DFT results

Crystal  Case  Theory  Remark  Mixing energy relative to isostructural CoCl2 and CoI2 sheets [meV per atom]
Co2I3Cl  two-dimensional crystal  optB86b-vdW  doubtful: it includes the strain energy of another functional's geometry  25.00